Computed values

According to PBEsol, ordered Al₀.₆₂₅Ga₀.₃₇₅N in #21 ([100] axis strained uniaxially by -0.75%) has a volume of 8.7 Å³ per atom. At the r²SCAN level, AlCo₄Ti₅ in #123 shows a volume of 13.9 Å³ per atom. According to HSE06, O₄PtSn in #65 (under biaxial strain of +0.75% in the (100) plane) has a volume of 11.5 Å³ per atom. According to PET-OMat-S (machine-learned potential), La3RuSn in Pm-3m has a volume of 32.5 Å³ per atom.